Simulation summary

- Rb₂Zn₃S₄ (Ibam, #72), Sb dopant on a S site, 1 in 16: r2SCAN+D3(BJ) substitution energy E_sub 3.27 eV
- Mg3Ni5O8 (R-3m), Pd substituting for Ni (site 1 of 3), 1 in 10: r²SCAN (remark: not the ground state; doubtful: the cells may be in different spin or electronic states, so their differences needn't come from the stated change) substitution energy E_sub 1.94 eV
- SbAs₃Te₆ (P2₁/m, #11), Pb dopant on an As site (site 1 of 3), 1 in 12: vdW-DF2 (remark: doubtful: it includes the strain energy of another functional's geometry) substitution energy E_sub -0.22 eV
- wurtz-stannite Ag₂CdSiS₄, Nb dopant on a Cd site, 1 in 4: r2SCAN+D3(BJ) (remark: doubtful: it includes the strain energy of another functional's geometry) substitution energy E_sub 1.81 eV
- La₂TaNbO₈ (P2, #3), Lu dopant on a La site (site 1 of 2), 1 in 4: HSE06 (remark: doubtful: it includes the strain energy of another functional's geometry) substitution energy E_sub 0.45 eV
- Mg₃V₂O₈ (Cmce, #64), P dopant on an O site (site 1 of 3), 1 in 16: r²SCAN substitution energy E_sub 7.37 eV
- HfCuZn (P31m, #157), Cd dopant on a Cu site (next to 6 Hf and 3 Zn), 1 in 9: BEEF-vdW substitution energy E_sub 1.15 eV
- Cr₆AlP (Pm3̄, #200), Se dopant on a P site, 1 in 4: PBEsol substitution energy E_sub 2.04 eV